Simulation summary

Within GGA-PBEsol, trigonal Ir3RhCo6 (P3m1, trigonal) is found to have a density of states within about 0.2 eV of the Fermi level of 1.188 states/eV per atom, a spin polarisation near the Fermi level of 2.17 % and a largest spin moment on one atom of 1.750 μB.